## Ti2Co5NiAl4 (I4/mmm), +1% uniaxial strain along [001]
HISS results
remark: doubtful: the cells may differ in a second way, such as a distortion that only some of them made, so their differences needn't come from the stated change
DOS within ~0.4 eV of EF: 0.347 states/eV per atom
strain-induced change in total energy: -8.451 meV per atom
applied uniaxial stress (σ > 0 for tension): -5.555 GPa